{"compound": "fluorinated (001)-oriented m-HfO2 slab with 7.6 bridge-bonded F atoms per nm²", "system": "surface Hf atom (bonded to 5 O and 2 F, and to O of the adsorbate; 1.3 Å below the adsorbate-free surface's top heavy atom) beside intact adsorbed H2O2, surface coverage 0.95 nm⁻²", "method": "PBEsol ΔSCF on r2SCAN+rVV10 geometries", "remark": "its lab check passed, but had no case like this; one of several forms of this termination; the surface is metastable, as it has a lower form; less sure for a transition metal in a compound", "core-level Hf 4f7/2 binding-energy shift (relative to the substrate's own line) [eV]": 0.49}